DFT results

Zr2Ti4Ga3C3 (C2/c) was studied in r2SCAN meta-GGA, where its ⟨q_Bader⟩(Zr) equals 1.66 e, its ⟨q_Bader⟩(Ti) equals 1.50 e, its ⟨q_Bader⟩(Ga) equals -1.01 e and its ⟨q_Bader⟩(C) equals -2.09 e.
Within r2SCAN meta-GGA, Ni2RuS4 (Imma) is found to have a ⟨q_Bader⟩(Ni) of 0.64 e, a ⟨q_Bader⟩(Ru) of 0.81 e and a ⟨q_Bader⟩(S) of -0.52 e.
MnNbTe5 (P21/m) was studied in r2SCAN+rVV10, where its ⟨q_Bader⟩(Mn) equals 0.90 e, its ⟨q_Bader⟩(Nb) equals 1.28 e and its ⟨q_Bader⟩(Te) equals -0.44 e.
Co3CrO8 (C2/m) was studied in r2SCAN+U+rVV10, where its ⟨q_Bader⟩(Co) equals 1.68 e, its ⟨q_Bader⟩(Cr) equals 2.10 e and its ⟨q_Bader⟩(O) equals -0.89 e.
Within r2SCAN meta-GGA, YFeAl2 (Cmcm) is found to have a ⟨q_Bader⟩(Y) of 1.56 e, a ⟨q_Bader⟩(Fe) of -2.38 e and a ⟨q_Bader⟩(Al) of 0.41 e.
Within r2SCAN+rVV10, C4H6ON2S2 (P-1) is found to have a ⟨q_Bader⟩(C) of 0.43 e, a ⟨q_Bader⟩(H) of 0.12 e, a ⟨q_Bader⟩(O) of -1.15 e, a ⟨q_Bader⟩(N) of -0.82 e and a ⟨q_Bader⟩(S) of 0.18 e.
Within r2SCAN meta-GGA, Y2Pd3ZnAl4 (P-4m2) is found to have a ⟨q_Bader⟩(Y) of 1.75 e, a ⟨q_Bader⟩(Pd) of -2.65 e, a ⟨q_Bader⟩(Zn) of -0.91 e and a ⟨q_Bader⟩(Al) of 1.35 e.
Within r2SCAN+rVV10, CsScTeSe (R3m) is found to have a ⟨q_Bader⟩(Cs) of 0.75 e, a ⟨q_Bader⟩(Sc) of 1.77 e, a ⟨q_Bader⟩(Te) of -1.19 e and a ⟨q_Bader⟩(Se) of -1.32 e.
Within r2SCAN meta-GGA, Na2YHgF8 (P-1) is found to have a ⟨q_Bader⟩(Na) of 0.91 e, a ⟨q_Bader⟩(Y) of 2.41 e, a ⟨q_Bader⟩(Hg) of 1.62 e and a ⟨q_Bader⟩(F) of -0.73 e.
Within r2SCAN+rVV10, C6H5BrN2O2 (Pna21) is found to have a ⟨q_Bader⟩(C) of 0.13 e, a ⟨q_Bader⟩(H) of 0.26 e, a ⟨q_Bader⟩(O) of -0.52 e, a ⟨q_Bader⟩(N) of -0.49 e and a ⟨q_Bader⟩(Br) of -0.06 e.
Cs3CrSe4 (Aem2) was studied in r2SCAN+rVV10, where its ⟨q_Bader⟩(Cs) equals 0.78 e, its ⟨q_Bader⟩(Cr) equals 1.21 e and its ⟨q_Bader⟩(Se) equals -0.89 e.
CoNi (C2/m) was studied in r2SCAN meta-GGA, where its ⟨q_Bader⟩(Co) equals 0.12 e and its ⟨q_Bader⟩(Ni) equals -0.12 e.
Within r2SCAN meta-GGA, MoNiGe (Pnma) is found to have a ⟨q_Bader⟩(Mo) of 0.64 e, a ⟨q_Bader⟩(Ni) of -0.29 e and a ⟨q_Bader⟩(Ge) of -0.35 e.
Within r2SCAN+U, NiGeTeO6 (P-31c) is found to have a ⟨q_Bader⟩(Ni) of 1.45 e, a ⟨q_Bader⟩(Ge) of 2.54 e, a ⟨q_Bader⟩(Te) of 3.44 e and a ⟨q_Bader⟩(O) of -1.24 e.
Li3Mo(PO4)2 (C2/m) was studied in r2SCAN+U, where its ⟨q_Bader⟩(Li) equals 0.91 e, its ⟨q_Bader⟩(Mo) equals 2.07 e, its ⟨q_Bader⟩(P) equals 3.87 e and its ⟨q_Bader⟩(O) equals -1.57 e.
Sc4PdCuGa2 (R-3m) was studied in r2SCAN meta-GGA, where its ⟨q_Bader⟩(Sc) equals 1.51 e, its ⟨q_Bader⟩(Pd) equals -1.69 e, its ⟨q_Bader⟩(Cu) equals -1.27 e and its ⟨q_Bader⟩(Ga) equals -1.53 e.